formula & space group & functional & result \\
\hline
orthorhombic ordered Sn$_{0.5}$Ge$_{0.5}$Se & Pmc2$_{1}$, orthorhombic & r2SCAN with spin–orbit coupling & SOC-induced valence-band spin splitting 78 meV; conduction-band spin splitting 20 meV \\
monoclinic FeH$_{3}$C$_{4}$PO$_{4}$ & Cc, monoclinic & r2SCAN with spin–orbit coupling & SOC-induced valence-band spin splitting 9 meV; valence-band linear Rashba/Dresselhaus spin-splitting coefficient 0.09 eV Å; conduction-band spin splitting 5 meV \\
NaAgGa2Cl8 & P-3 & r2SCAN with spin–orbit coupling & SOC-induced valence-band spin splitting 0.00 meV; valence-band linear Rashba/Dresselhaus spin-splitting coefficient 0.00 eV Å; conduction-band spin splitting 0.00 meV; spin-splitting coefficient α for conduction electrons 0.00 eV Å \\
rhombohedral Al$_{2}$Ba$_{3}$H$_{6}$O$_{18}$P$_{6}$ & R$\bar{3}$, rhombohedral & r2SCAN with spin–orbit coupling & SOC-induced valence-band spin splitting 0.00 meV; valence-band linear Rashba/Dresselhaus spin-splitting coefficient 0.00 eV Å; conduction-band spin splitting 0.00 meV; spin-splitting coefficient α for conduction electrons 0.00 eV Å \\
hexagonal CsO$_{12}$Te$_{2}$V$_{3}$ & P6$_{3}$, hexagonal & r2SCAN with spin–orbit coupling & SOC-induced valence-band spin splitting 0.00 meV; conduction-band spin splitting 16 meV \\
monoclinic BiGaTe & Pm, monoclinic & r2SCAN with spin–orbit coupling & SOC-induced valence-band spin splitting 120 meV; valence-band linear Rashba/Dresselhaus spin-splitting coefficient 2.2 eV Å; conduction-band spin splitting 210 meV \\
monoclinic F$_{6}$InPdTl & C2, monoclinic & r2SCAN with spin–orbit coupling & SOC-induced valence-band spin splitting 21 meV; conduction-band spin splitting 20 meV \\
triclinic BaBiLaO$_{6}$Sr & P$\bar{1}$, triclinic & r2SCAN with spin–orbit coupling & SOC-induced valence-band spin splitting 0.00 meV; valence-band linear Rashba/Dresselhaus spin-splitting coefficient 0.00 eV Å; conduction-band spin splitting 0.00 meV; spin-splitting coefficient α for conduction electrons 0.00 eV Å \\